Calculated properties

## antimony in silicon (001) strained by −4% and exposed to arsenic at Δμ = −0.3 eV
r2SCAN results
surface energy: 0.671 J/m²
clearing potential: -0.971 eV
mean surface stress: 1.76 N/m
distance to a phase boundary: 0.67 eV
segregation energy: -1.61 eV